Computed values

SnSi$_5$C$_6$ (P3m1), +3% uniaxial strain along [11-20], other dimensions held | DFT-LDA | electron effective mass 0.39 m_e
Sc$_2$GeHfO$_7$ (Cm) | revTPSS (remark: doubtful) | electron effective mass 1.49 m_e
Hf$_3$TiS$_8$ (P2/m) | DFT (PBE) (remark: doubtful) | electron effective mass 0.59 m_e
Ge$_5$SiP$_6$, 2D sheet | DFT (PBE) | electron effective mass 0.27 m_e
elpasolite Rb$_2$KInF$_6$, +3.6% biaxial strain in the (001) plane | r2SCAN meta-GGA | electron effective mass 0.56 m_e
Ga$_4$Al$_2$P$_3$As$_3$ (P3m1), +1% uniaxial strain along [11-20], other dimensions held | r2SCAN meta-GGA | electron effective mass 0.14 m_e
MgCd2Zn2S5 (R3m) | optB88-vdW | electron effective mass 0.16 m_e
MgCoO2 (Pmn21) | PBE+U (remark: not the ground state) | electron effective mass 0.29 m_e
Hf$_2$ZrTiO$_8$ (I-42m) | revTPSS | electron effective mass 2.83 m_e
GeSi$_7$C$_8$ (Pm), on the lattice of SnSi7C8 | r2SCAN meta-GGA | electron effective mass 0.35 m_e
Hf$_3$GeO$_8$ (P-42m), on the lattice of Hf3ZrO8 | DFT (PBE) | electron effective mass 1.01 m_e
AuCsBr2Cl (Cm, #8), +2% (100) biaxial strain | DFT (PBEsol) (remark: doubtful) | electron effective mass 0.18 m_e
AgPO$_3$ (R3m) | rev-vdW-DF2 | electron effective mass 0.43 m_e
MgCd$_2$Zn$_3$O$_6$ (Cm) | DFT (PBEsol) | electron effective mass 0.12 m_e
K$_3$Ta$_2$NbO$_9$ (P4/mmm), +2.25% shear strain between [100] and [001] | DFT (PBEsol) | electron effective mass 0.40 m_e
YGe$_2$SbTe$_5$ (P3m1) | rVV10 | electron effective mass 0.24 m_e